Calculated properties

[r2SCAN] (010)-oriented GaMg11Se8S4 surface (space group P1, #1): γ_surf = 0.53 J m⁻²
[r2SCAN] Ba6Lu3Cu4InO10Se4 (space group Cm), (010) surface: γ_surf = 1.20 J m⁻²
[r2SCAN] (211)-oriented Ti4Mg3PbO12 surface (space group Im-3, #204): γ_surf = 1.11 J m⁻²
[r2SCAN] (001)-oriented N3H12NaSn4F12 surface (space group P1, #1): γ_surf = 0.21 J m⁻²